Simulation summary

Compound & Case & Method & Remark & C_Q(¹⁷O) [MHz] & Asymmetry parameter η of the electric field gradient tensor \\
\hline
amorphous form of InGaZnO4 & O atom (bonded to 4 Zn; 3.18 Å from the defect) at an O vacancy (charge 0; the missing O was bonded to 2 In and 2 Zn; nearest metals In at 1.7 Å, Zn at 1.8 Å, In at 2.4 Å, Ga at 3.0 Å and Zn at 3.5 Å) & r2SCAN & such values missed their lab check; a learned potential made the glass; includes a lasting rearrangement of the glass & 2.47 & 0.22 \\